Calculated properties

Sc3Bi2Sb (space group Immm) was studied in r²SCAN+rVV10, where its bare conduction-electron plasma energy Ep equals 2.61 eV, its lowest plasmon frequency equals 15.47 eV, its αs (opaque sample) equals 54 %, its visible light transmittance of a 10 nm film equals 26 %, its bandwidth of hyperbolic dispersion equals 0.00 eV and its avg. Im ε_inter for λ from 800 to 2500 nm equals 12.
Within r2SCAN, Ca6GaSn2 (space group #189) is found to have a bare conduction-electron plasma energy Ep of 2.58 eV, a smallest principal Drude plasma energy ħω_p of 0.32 eV, a lowest plasmon frequency of 11.26 eV, a localized surface plasmon resonance quality factor −ε1/ε2 at 633 nm of 0.21, an αs (opaque sample) of 48 % and a visible light transmittance of a 10 nm film of 32 %.
Within r2SCAN, WRh2Zn2 (space group #65) is found to have a bare conduction-electron plasma energy Ep of 5.68 eV, a smallest principal Drude plasma energy ħω_p of 5.21 eV, a lowest plasmon frequency of 13.39 eV, a localized surface plasmon resonance quality factor −ε1/ε2 at 633 nm of 0.14, an αs (opaque sample) of 36 % and a visible light transmittance of a 10 nm film of 14 %.
Within r2SCAN, Sc5HfNi6 (space group Immm) is found to have a bare conduction-electron plasma energy Ep of 5.67 eV, a smallest principal Drude plasma energy ħω_p of 5.32 eV, a lowest plasmon frequency of 13.52 eV, an αs (opaque sample) of 42 %, a visible light transmittance of a 10 nm film of 46 % and a bandwidth of hyperbolic dispersion of 0.00 eV.
HfTi2AgN (space group #123) was studied in r2SCAN, where its bare conduction-electron plasma energy Ep equals 2.67 eV, its smallest principal Drude plasma energy ħω_p equals 2.17 eV, its lowest plasmon frequency equals 13.74 eV, its αs (opaque sample) equals 47 %, its visible light transmittance of a 10 nm film equals 24 % and its bandwidth of hyperbolic dispersion equals 0.00 eV.
Within r2SCAN, Ag6Zn5Ga (space group #65) is found to have a bare conduction-electron plasma energy Ep of 8.34 eV, a smallest principal Drude plasma energy ħω_p of 8.14 eV, a lowest plasmon frequency of 10.99 eV, a localized surface plasmon resonance quality factor −ε1/ε2 at 633 nm of 0.84, an αs (opaque sample) of 20 % and a visible light transmittance of a 10 nm film of 27 %.
Sc3Pd4In (space group #166) was studied in r2SCAN, where its bare conduction-electron plasma energy Ep equals 4.35 eV, its smallest principal Drude plasma energy ħω_p equals 4.29 eV, its lowest plasmon frequency equals 11.36 eV, its localized surface plasmon resonance quality factor −ε1/ε2 at 633 nm equals 0.58, its αs (opaque sample) equals 40 % and its visible light transmittance of a 10 nm film equals 53 %.
Y2Al3Si2 (space group #12) was studied in r2SCAN, where its bare conduction-electron plasma energy Ep equals 4.30 eV, its smallest principal Drude plasma energy ħω_p equals 3.85 eV, its lowest plasmon frequency equals 15.49 eV, its αs (opaque sample) equals 41 %, its visible light transmittance of a 10 nm film equals 16 % and its bandwidth of hyperbolic dispersion equals 0.00 eV.
SrMgNi2In4 (space group #38) was studied in r2SCAN, where its bare conduction-electron plasma energy Ep equals 4.44 eV, its smallest principal Drude plasma energy ħω_p equals 3.84 eV, its lowest plasmon frequency equals 11.97 eV, its localized surface plasmon resonance quality factor −ε1/ε2 at 633 nm equals 0.09, its αs (opaque sample) equals 38 % and its visible light transmittance of a 10 nm film equals 23 %.
Within r2SCAN, Y2NiIrZn (space group #44) is found to have a bare conduction-electron plasma energy Ep of 3.32 eV, a smallest principal Drude plasma energy ħω_p of 2.49 eV, a lowest plasmon frequency of 13.18 eV, an αs (opaque sample) of 43 %, a visible light transmittance of a 10 nm film of 27 % and a bandwidth of hyperbolic dispersion of 0.00 eV.
HfGa3Al2 (space group #65) was studied in r2SCAN, where its bare conduction-electron plasma energy Ep equals 5.77 eV, its smallest principal Drude plasma energy ħω_p equals 5.03 eV, its lowest plasmon frequency equals 15.36 eV, its localized surface plasmon resonance quality factor −ε1/ε2 at 633 nm equals 0.32, its αs (opaque sample) equals 29 % and its visible light transmittance of a 10 nm film equals 13 %.
Within r²SCAN+rVV10, MgCuSn2As4 (space group #82) is found to have a bare conduction-electron plasma energy Ep of 3.10 eV, a smallest principal Drude plasma energy ħω_p of 2.99 eV, a lowest plasmon frequency of 15.34 eV, an αs (opaque sample) of 65 %, a visible light transmittance of a 10 nm film of 45 % and a bandwidth of hyperbolic dispersion of 0.00 eV.